rev-vdW-DF2 run on bare anatase TiO2(101), ordered monolayer of the thiol C6H5F9S (R-SH → RS* + H*, R = 1H,1H,2H,2H-perfluorohexyl, H* on a surface anion), 3.45 molecules per nm², 2 per cell (remark: this kind of calculation missed its lab check; protons moved, so the layer isn't quite the equation's product) finished: monolayer height, measured from the uncoated surface's highest atom to the molecules' highest atom with H omitted = 8.7 Å
rev-vdW-DF2 run on hydroxylated rutile SnO2(110), with 4.7 terminal OH and 4.7 bridging OH per nm², ordered monolayer of the silanetriol C10H7F17O3Si (O-H* + R-Si(OH)3 → O-Si(OH)2R* + H2O, R = 1H,1H,2H,2H-perfluorodecyl), 3.11 molecules per nm², 2 per cell (remark: this kind of calculation missed its lab check; sensitive to the slab's thickness; the silanes aren't cross-linked) finished: monolayer height, measured from the uncoated surface's highest atom to the molecules' highest atom with H omitted = 12.7 Å
rev-vdW-DF2 run on clean tetragonal W2N(001) with the β-Mo2N structure, ordered monolayer of the carboxylic acid C9H18O2 (R-COOH → RCOO* + ½ H2, R = octyl), coverage 3.64 molecules nm⁻², 2 per surface cell (remark: this kind of calculation missed its lab check) finished: monolayer height, measured from the uncoated surface's highest atom to the molecules' highest atom with H omitted = 9.6 Å
rev-vdW-DF2 run on bare Ag(111), ordered monolayer of the thiol C11H22S (R-SH → RS* + ½ H2, R = undec-10-enyl), 5.56 molecules per nm², 2 per cell (remark: this kind of calculation missed its lab check; without the metal adatoms that real thiolates bind) finished: monolayer height, measured from the uncoated surface's highest atom to the molecules' highest atom with H omitted = 14.9 Å
rev-vdW-DF2 run on clean TiC(100) surface, ordered monolayer of the carboxylic acid C7H6O2 (R-COOH → RCOO* + ½ H2, R = phenyl), coverage 3.06 molecules nm⁻², 2 per surface cell (remark: this kind of calculation missed its lab check) finished: monolayer height, measured from the uncoated surface's highest atom to the molecules' highest atom with H omitted = 6.9 Å
rev-vdW-DF2 run on bare (111)-oriented iridium surface, ordered monolayer of the amine C10H6F17N (R-NH2 → RNH2*, R = 1H,1H,2H,2H-perfluorodecyl), coverage 2.24 molecules nm⁻², 1 per surface cell (remark: this kind of calculation missed its lab check) finished: monolayer height, measured from the uncoated surface's highest atom to the molecules' highest atom with H omitted = 10.1 Å
rev-vdW-DF2 run on clean TiN(100) surface, ordered monolayer of the thiol C11H25NS (R-SH → RS* + ½ H2, R = 11-aminoundecyl), coverage 3.2 molecules nm⁻², 2 per surface cell (remark: this kind of calculation missed its lab check) finished: monolayer height, measured from the uncoated surface's highest atom to the molecules' highest atom with H omitted = 10.2 Å
rev-vdW-DF2 run on bare wurtzite ZnO(10-10), ordered monolayer of the sulfonic acid C8H18O3S (R-SO3H → RSO3* + H*, R = octyl, H* on a surface anion), 2.39 molecules per nm², 2 per cell (remark: this kind of calculation missed its lab check) finished: monolayer height, measured from the uncoated surface's highest atom to the molecules' highest atom with H omitted = 7.6 Å
rev-vdW-DF2 run on α-Al2O3 (surface orientation (1-102), no adsorbates), ordered monolayer of the alcohol C8H18O (R-OH → RO* + H*, R = octyl, H* on a surface anion), coverage 2.74 molecules nm⁻², 2 per surface cell (remark: this kind of calculation missed its lab check) finished: monolayer height, measured from the uncoated surface's highest atom to the molecules' highest atom with H omitted = 6.1 Å
rev-vdW-DF2 run on bare RuAl(110), ordered monolayer of the amine C18H39N (R-NH2 → RNH2*, R = octadecyl), 3.99 molecules per nm², 1 per cell (remark: this kind of calculation missed its lab check; r2SCAN+rVV10's magnetism here may be an artefact) finished: monolayer height, measured from the uncoated surface's highest atom to the molecules' highest atom with H omitted = 17.5 Å
rev-vdW-DF2 run on bare (100)-oriented copper surface, ordered monolayer of the alkyne C8H6 (R-C≡CH → RCC* + ½ H2, R = phenyl), coverage 3.94 molecules nm⁻², 2 per surface cell (remark: this kind of calculation missed its lab check) finished: monolayer height, measured from the uncoated surface's highest atom to the molecules' highest atom with H omitted = 5.5 Å
rev-vdW-DF2 run on bare monoclinic HfO2(001), ordered monolayer of the carboxylic acid C13H23F3O2 (R-COOH → RCOO* + H*, R = 12,12,12-trifluorododecyl, H* on a surface anion), 2.53 molecules per nm², 2 per cell (remark: this kind of calculation missed its lab check; includes a rearrangement of the surface) finished: monolayer height, measured from the uncoated surface's highest atom to the molecules' highest atom with H omitted = 10.6 Å
rev-vdW-DF2 run on bare (110)-oriented tantalum surface, ordered monolayer of the alkyne C6H10 (R-C≡CH → RCC* + ½ H2, R = butyl), coverage 4.35 molecules nm⁻², 1 per surface cell (remark: this kind of calculation missed its lab check) finished: monolayer height, measured from the uncoated surface's highest atom to the molecules' highest atom with H omitted = 5.8 Å
rev-vdW-DF2 run on bare (111)-oriented aluminum surface, ordered monolayer of the alkyne C14H26 (R-C≡CH → RCC* + ½ H2, R = dodecyl), coverage 4.84 molecules nm⁻², 1 per surface cell (remark: this kind of calculation missed its lab check) finished: monolayer height, measured from the uncoated surface's highest atom to the molecules' highest atom with H omitted = 14.9 Å
rev-vdW-DF2 run on bare Pt(111), ordered monolayer of the carboxylic acid C19H38O2 (R-COOH → RCOO* + ½ H2, R = octadecyl), 4.28 molecules per nm², 2 per cell (remark: this kind of calculation missed its lab check) finished: monolayer height, measured from the uncoated surface's highest atom to the molecules' highest atom with H omitted = 19.7 Å
rev-vdW-DF2 run on bare (-111)-oriented monoclinic ZrO2 surface, ordered monolayer of the carboxylic acid C7H5F9O2 (R-COOH → RCOO* + H*, R = 1H,1H,2H,2H-perfluorohexyl, H* on a surface anion), coverage 2.25 molecules nm⁻², 1 per surface cell (remark: this kind of calculation missed its lab check) finished: monolayer height, measured from the uncoated surface's highest atom to the molecules' highest atom with H omitted = 6.8 Å
rev-vdW-DF2 run on bare (111)-oriented palladium surface, ordered monolayer of the carboxylic acid C19H38O2 (R-COOH → RCOO* + ½ H2, R = octadecyl), coverage 4.36 molecules nm⁻², 2 per surface cell (remark: this kind of calculation missed its lab check; r2SCAN+rVV10's magnetism here may be an artefact) finished: monolayer height, measured from the uncoated surface's highest atom to the molecules' highest atom with H omitted = 20.1 Å
rev-vdW-DF2 run on bare (111)-oriented rhodium surface, ordered monolayer of the phosphonic acid C11H25O4P (R-PO(OH)2 → RPO3H* + ½ H2, R = 11-hydroxyundecyl), coverage 4.6 molecules nm⁻², 2 per surface cell (remark: this kind of calculation missed its lab check) finished: monolayer height, measured from the uncoated surface's highest atom to the molecules' highest atom with H omitted = 15.5 Å
rev-vdW-DF2 run on bare (111)-oriented gold surface, ordered monolayer of the amine C12H27N (R-NH2 → RNH2*, R = dodecyl), coverage 3.92 molecules nm⁻², 2 per surface cell (remark: this kind of calculation missed its lab check; without the herringbone reconstruction) finished: monolayer height, measured from the uncoated surface's highest atom to the molecules' highest atom with H omitted = 12.3 Å
rev-vdW-DF2 run on clean AlN(10-10) surface, ordered monolayer of the thiol C6H6S (R-SH → RS* + H*, R = phenyl, H* on a surface anion), coverage 3.24 molecules nm⁻², 1 per surface cell (remark: this kind of calculation missed its lab check) finished: monolayer height, measured from the uncoated surface's highest atom to the molecules' highest atom with H omitted = 4.8 Å
rev-vdW-DF2 run on bare WC(0001), ending in W, ordered monolayer of the amine C18H39N (R-NH2 → RNH2*, R = octadecyl), coverage 5.47 molecules nm⁻², 2 per surface cell (remark: this kind of calculation missed its lab check) finished: monolayer height, measured from the uncoated surface's highest atom to the molecules' highest atom with H omitted = 24.5 Å